[MACE-MPA-0 (machine-learned potential)] Ca2CdTeO6 (Fm-3m, no. 225): volume = 14.0 Å³/atom